Calculated properties

[r2SCAN] Ni2Si (Pnma), Ti migration by the vacancy mechanism, on Ni's site, paired with a vacancy of Ni, axes b < a < c: QB(Ti, TS) from Bader charge analysis = 1.33 e, local magnetic moment on Ti in the transition state = 0 μB, relaxation volume at the saddle point = 6.2 Å³, shortest Ti-Si interatomic distance at the saddle point = 2.45 angstrom, shortest Ti-Ni interatomic distance at the saddle point = 2.50 angstrom